{"compound": "ordered Hf0.25Ti0.75Si2", "space_group": "C222", "system": "-2.4% isotropic strain within the (001) plane", "method": "DFT-PBE", "electronic DOS in a window of about ±0.4 eV centered on the Fermi energy [states/eV per atom]": 0.339, "direction-averaged in-plane stress σip (positive for tension) [GPa]": -11.32}
{"compound": "W2CoSi", "space_group": "F-43m", "method": "RPBE", "electronic DOS in a window of about ±0.2 eV centered on the Fermi energy [states/eV per atom]": 0.501, "Fermi velocity averaged over the Fermi surface [10⁵ m/s]": 3.673, "spin polarization P close to the Fermi level [%]": 63.20, "largest atomic spin magnetic moment [Bohr magnetons]": 0.889}
{"compound": "YSc4N5", "space_group": "I4/m", "system": "-2% isotropic strain within the (110) plane", "method": "DFT-r2SCAN", "strain energy [meV atom⁻¹]": 14.24, "direction-averaged in-plane stress σip (positive for tension) [GPa]": -9.807}
{"compound": "ordered CdCl1.5Br0.5", "space_group": "P-6m2", "method": "DFT-PBEsol", "ΔHf [eV atom⁻¹]": -0.89}
{"compound": "Sr2FeOsO6", "space_group": "Fm-3m", "method": "DFT-PBE", "remark": "doubtful", "electronic DOS in a window of about ±0.2 eV centered on the Fermi energy [states/eV per atom]": 0.557}
{"compound": "K3SbS4", "space_group": "I-43m", "method": "DFT-PBEsol", "theoretical band gap Eg [eV]": 2.14}
{"compound": "HfSi", "space_group": "Fm-3m", "method": "DFT-PBEsol", "remark": "without LO-TO splitting", "highest optical phonon frequency at Γ [cm^-1]": 351}
{"compound": "Ti4V3N7", "space_group": "C2/m", "method": "PET-OMAD-S (machine-learned potential)", "mean atomic volume [Å³/atom]": 8.9}